In₄GaP₄Bi (Imm2, #44); DFT-HSE06; volume: 26.7 Å³ per atom